At the HSE06 level, P vacancy in Sr3Al2P4 (space group C2/c) (site 8f at 0.16 0.08 0.58) shows an ε(−/0) − E_v of 1.69 eV and an E_c − ε(−/0) of 0.29 eV. According to r²SCAN, the (112) surface of UNi2B2C (space group I4/mmm) (ending in B over UNi2C) has an average surface stress (f_xx + f_yy)/2 (positive in tension) of 1.8 N/m.